First-principles data

When Sn$_{4}$PdIr$_{3}$ [P2/m, #10] is calculated with r²SCAN, the Sn 5p PDOS per atom integrated over occupied states is 2.4 and the mean energy of the filled tin 5p states measured from the Fermi level is -3.64 eV. When Ru$_{4}$NiV$_{3}$ [I4/mmm, #139] is calculated with r²SCAN, the V 3d PDOS per atom integrated over occupied states is 3.8, the mean energy of the filled vanadium 3d states measured from the Fermi level is -2.70 eV, the Ni 3d PDOS per atom integrated over occupied states is 8.8, the mean energy of the filled nickel 3d states measured from the Fermi level is -1.66 eV, the Ru 4d PDOS per atom integrated over occupied states is 7.3 and the mean energy of the filled ruthenium 4d states measured from the Fermi level is -3.22 eV. When VNaCs$_{2}$F$_{6}$ [C2/m, #12] is calculated with r²SCAN+U, the Cs 5p PDOS per atom integrated over occupied states is 5.9, the cesium 5p band centre (filled states only, valence band top at zero) is -7.61 eV, the V 3d PDOS per atom integrated over occupied states is 2.9, the vanadium 3d band centre (filled states only, valence band top at zero) is -2.35 eV, the F 2p PDOS per atom integrated over occupied states is 5.7 and the fluorine 2p band centre (filled states only, valence band top at zero) is -4.43 eV. When CuNiSr$_{2}$Ge$_{4}$ [Amm2, #38] is calculated with r²SCAN, the Ge 4p PDOS per atom integrated over occupied states is 3.2 and the mean energy of the filled germanium 4p states measured from the Fermi level is -2.73 eV. When RuSrLiF$_{6}$ [P312, #149] is calculated with r²SCAN, the Ru 4d PDOS per atom integrated over occupied states is 6.0, the ruthenium 4d band centre (filled states only, valence band top at zero) is -2.36 eV, the F 2p PDOS per atom integrated over occupied states is 5.7 and the fluorine 2p band centre (filled states only, valence band top at zero) is -5.32 eV. When K2BiAuCl6 [P1] is calculated with r²SCAN+rVV10, the K 3p PDOS per atom integrated over occupied states is 6.0, the potassium 3p band centre (filled states only, valence band top at zero) is -12.10 eV, the Bi 6s PDOS per atom integrated over occupied states is 2.0, the bismuth 6s band centre (filled states only, valence band top at zero) is -9.11 eV, the Bi 6p PDOS per atom integrated over occupied states is 1.9 and the Au 5d PDOS per atom integrated over occupied states is 9.6. When CuNiS$_{2}$O$_{8}$ [P2$_{1}$/c, #14] is calculated with r²SCAN+U, the O 2p PDOS per atom integrated over occupied states is 4.9 and the oxygen 2p band centre (filled states only, valence band top at zero) is -3.33 eV. When Bi$_{5}$GaAu$_{4}$ [C2/m, #12] is calculated with r²SCAN+rVV10, the Bi 6s PDOS per atom integrated over occupied states is 1.9, the mean energy of the filled bismuth 6s states measured from the Fermi level is -10.98 eV, the Bi 6p PDOS per atom integrated over occupied states is 3.1 and the mean energy of the filled bismuth 6p states measured from the Fermi level is -3.00 eV. When horváthite-(Y) (NaYCO$_{3}$F$_{2}$) is calculated with r²SCAN, the Y 4d PDOS per atom integrated over occupied states is 1.0, the yttrium 4d band centre (filled states only, valence band top at zero) is -3.72 eV, the C 2p PDOS per atom integrated over occupied states is 1.4, the carbon 2p band centre (filled states only, valence band top at zero) is -5.52 eV, the O 2p PDOS per atom integrated over occupied states is 4.8 and the oxygen 2p band centre (filled states only, valence band top at zero) is -2.68 eV. When Ga$_{5}$Ba$_{5}$Sb [P$\bar{6}$m2, #187] is calculated with r²SCAN, the Ba 5p PDOS per atom integrated over occupied states is 5.9, the mean energy of the filled barium 5p states measured from the Fermi level is -14.54 eV, the Ga 4s PDOS per atom integrated over occupied states is 1.3, the mean energy of the filled gallium 4s states measured from the Fermi level is -6.09 eV, the Ga 4p PDOS per atom integrated over occupied states is 2.6 and the Sb 5s PDOS per atom integrated over occupied states is 1.8. We ran r²SCAN on Cu$_{2}$Rh$_{2}$LaB [Cmm2, #35] and found that its La 5d PDOS per atom integrated over occupied states is 2.2, its mean energy of the filled lanthanum 5d states measured from the Fermi level is -2.86 eV, its La 4f PDOS per atom integrated over occupied states is 0.2, its mean energy of the filled lanthanum 4f states measured from the Fermi level is -2.20 eV, its Rh 4d PDOS per atom integrated over occupied states is 8.3 and its mean energy of the filled rhodium 4d states measured from the Fermi level is -2.82 eV. We ran r²SCAN on GaScSi [Cmcm, #63] and found that its Sc 3d PDOS per atom integrated over occupied states is 2.0, its mean energy of the filled scandium 3d states measured from the Fermi level is -2.11 eV, its Ga 4s PDOS per atom integrated over occupied states is 1.2, its mean energy of the filled gallium 4s states measured from the Fermi level is -6.01 eV, its Ga 4p PDOS per atom integrated over occupied states is 2.1 and its mean energy of the filled gallium 4p states measured from the Fermi level is -3.36 eV.